Within revTPSS, Mg4Cd2TeSe5 [P1, no. 1] (remark: doubtful: it includes the strain energy of another functional's geometry) is found to have an E_form of -0.99 eV atom⁻¹.
Au2ZnSnS4 [I-42m, no. 121] was studied in DFT-PBEsol, where its E_form equals -0.25 eV atom⁻¹.
Ta2GaGe [R3m, no. 160] was studied in TM, where its E_form equals -0.16 eV atom⁻¹.
Within DFT-HSE06, CsRbCa2Bi2 [P4mm, no. 99] is found to have an E_form of -0.82 eV atom⁻¹.
Within PET-MAD-S 1.6 (machine-learned potential), CdHg3Se2STe [Cm, no. 8] is found to have an E_form of -0.35 eV atom⁻¹.
MgCdZnTe3 [P6_3mc, no. 186] was studied in DFT-r2SCAN, where its E_form equals -0.71 eV atom⁻¹.
Ca3GaN3 [P4/mmm, no. 123] was studied in MS0, where its E_form equals -0.73 eV atom⁻¹.
YAg2In4 [P4/mmm] was studied in r2SCAN+rVV10, where its E_form equals -0.29 eV atom⁻¹.
CaRh3GaGe [P-6m2, no. 187] was studied in AM05, where its E_form equals -0.64 eV atom⁻¹.
Within MACE-MPA-0 (machine-learned potential), Pb3Hg2SeTe4 [R-3m, no. 166] is found to have an E_form of -0.28 eV atom⁻¹.
Within DFT-r2SCAN, PbSi3Ge4 [R3m] is found to have an E_form of 0.15 eV atom⁻¹.
CaNiGa2 [Cmcm, no. 63] was studied in DFT-PBEsol, where its E_form equals -0.53 eV atom⁻¹.
Within MS1, Ti2W2C3 [Imm2, no. 44] (remark: doubtful: it includes the strain energy of another functional's geometry) is found to have an E_form of -0.38 eV atom⁻¹.
Within PET-MAD-S 1.6 (machine-learned potential), SnGe2Pb2 [Cm, no. 8] is found to have an E_form of 0.16 eV atom⁻¹.
Within DFT-r2SCAN, Cd3Ga3Sb3Se2S [Cm, no. 8] is found to have an E_form of -0.50 eV atom⁻¹.
Ba2AgSb [R3m] was studied in WC, where its E_form equals -0.58 eV atom⁻¹.